Compound	Symmetry	System	Functional	Remark	γ_surf [J m⁻²]
Co4LaCaP4	P4/mmm	(101)-oriented surface, 3.5 Å slab	GGA-PBEsol	-	1.5
MgRh2Ni	I-4m2	(100) surface, 5.6 Å film	r2SCAN+rVV10	-	2.3
ZnScY2	P4mm	(110)-oriented surface, 4.8 Å slab	r2SCAN+SOC	doubtful: it includes the strain energy of another functional's geometry	1.0
Nb2TaO6	P4_2/mnm	(100)-oriented surface, 9.8 Å slab	GGA-PBEsol	-	1.1
BaNiAuP	P4/nmm	(100) surface, 3.9 Å film	PET-OMat-S (machine-learned potential)	-	0.6
BeZn3Te4	I-42m	(100) surface, 14.9 Å film	SevenNet-0+D3(BJ) (machine-learned potential)	-	0.9
Zn2TlRbSb2	P-3m1	(11-20)-oriented surface, 6.8 Å slab	r²SCAN	-	0.4
AuCa2Sr	Pnma	(010)-oriented surface, 9.9 Å slab	r²SCAN	-	0.5
La2Pt3NiIn2	P3m1	(11-20) surface, 11.4 Å film	r²SCAN	-	1.1
AuScBaSe3	P2_1/m	(010)-oriented surface, 4.1 Å slab	DFT-LDA	doubtful: it includes the strain energy of another functional's geometry	0.5
CoFe2Mn2	R3m	(11-20)-oriented surface, 3.6 Å slab	SevenNet-l3i5 (machine-learned potential)	-	2.1
BiSnAu2	Pmmn	(001)-oriented surface, 7.8 Å slab	SevenNet-l3i5 (machine-learned potential)	-	0.2
Ga2Zn2Y	I4/mmm	(100)-oriented surface, 8.1 Å slab	r2SCAN+D3(BJ)-ATM	doubtful: the cells may differ in a second way, such as a distortion that only some of them made, so their differences needn't come from the stated change	1.3
KHO	P21/c	(010) surface, 5.9 Å film	r2SCAN+rVV10	-	0.5
SnPd2Ti2	R-3m	(10-11)-oriented surface, 3.7 Å slab	MS0	doubtful: it includes the strain energy of another functional's geometry	1.8
Ga4CdSb4S	R3m	(11-20)-oriented surface, 4.3 Å slab	r²SCAN	-	0.4
AlAg2Mn2S6	C2/m	(010)-oriented surface, 10.1 Å slab	HSE	doubtful: it includes the strain energy of another functional's geometry	0.3
YCoAl2	Cmcm	(001) surface, 3.5 Å film	SOGGA	doubtful: it includes the strain energy of another functional's geometry	1.9
Au2In3	P63/mmc	(0001) surface, 6.6 Å film	PET-OMAD-S (machine-learned potential)	-	0.6
VTiN	P4/nmm	(100)-oriented surface, 7.5 Å slab	r²SCAN	-	2.9
Al4PAsSb2	P3m1	(11-20)-oriented surface, 6.2 Å slab	HISS	doubtful: it includes the strain energy of another functional's geometry	0.7
NbSmO4	C2/c	(010)-oriented surface, 5.5 Å slab	MACE-MPA-0 (machine-learned potential)	-	1.0
Zn2MgN2	P-3m1	(11-20)-oriented surface, 8.3 Å slab	GGA-PBEsol	-	1.8
Ca2SiO4	C2/c	(001) surface, 5.9 Å film	r²SCAN	-	0.8